First-principles data

Calculations on solute Mo atoms in Ru$_{2}$Al$_{3}$ in I4/mmm (rich limits from the elemental reference phases or the onset of spontaneous vacancy formation, neglecting secondary compound phases) with RPBE on r2SCAN geometries (remark: the same calculation in r2SCAN missed its lab check) yield an activation energy for Al-vacancy-mediated diffusion at equilibrium under Ru-rich conditions, referenced to the most stable site of 2.51 eV and a Q (V_Al mechanism, equilibrium, Al-rich, from the most stable site) of 4.60 eV.